Simulation summary

At the DD-PBE0 on HSE06 geometries level, magnesium substituting for boron (Mg$_\text{B}$) in BN [F$\bar{4}$3m, No. 216] (charge 0, spin 1/2, about C3v symmetry, nucleus: B with 4 N at 1.55 to 1.57 Å, 2.74 Å from the atom with the most spin, mean of 3 alike) shows an a$_{iso}$(¹¹B) of -4.36 MHz, a dipolar hyperfine coupling T of ¹¹B (A∥ = a$_{iso}$ + 2T) of 0.56 MHz, a nuclear quadrupole coupling constant of ¹¹B of -0.15 MHz and a site spin magnetisation (Voronoi-cell integration) of -0.003 electrons.